DFT results

Sr₃CaCu₂ (space group C2/m, monoclinic) | r2SCAN meta-GGA | magnetic moment: 0.05 μB/atom